{"compound": "H-covered Si(001)-2×1", "system": "reaction GeH2(g) + H* → GeH3* (insertion in a surface bond) at a surface Ge atom next to Ge, 2.36 nm² cell", "method": "rev-vdW-DF2//r2SCAN+rVV10", "remark": "not checked against measurements", "E_a from the adsorbed state [eV]": 0.11, "apparent barrier referenced to separated reactants [eV]": -0.89, "reverse barrier relative to an intermediate state [eV]": 1.24, "ΔE‡_overall, largest rise from any state to a subsequent one [eV]": 0.11}
{"compound": "adsorbate-free Si(100) reconstructed p(2×2) with buckled dimers", "system": "reaction SiMe3Cl → SiMe3* + Cl* (dissociative adsorption), slab model with a 1.18 nm² lateral cell", "method": "HSE06-D3(BJ)//r2SCAN+rVV10", "remark": "r2SCAN+rVV10 missed its lab check on barriers", "E_a from the adsorbed state [eV]": 0.34, "apparent barrier referenced to separated reactants [eV]": -0.49, "E_a,rev [eV]": 1.95, "ΔE‡_overall, largest rise from any state to a subsequent one [eV]": 0.34}
{"compound": "amorphous SiO2 with 4.1 OH per nm²", "system": "reaction O-H* + Si(OH)(OtBu)3 → O-Si(OH)(OtBu)2* + tBuOH (Si(OH)(OtBu)3 = tris(tert-butoxy)(hydroxy)silane), 1.45 nm² cell", "method": "ωB97M-V//r2SCAN+rVV10", "remark": "r2SCAN+rVV10 missed its lab check on barriers; one patch of a glass that a learned potential made; the slab has a lower form", "activation barrier relative to the adsorbed state [eV]": 1.41, "transition-state energy referenced to the reactants at infinite separation [eV]": -0.16}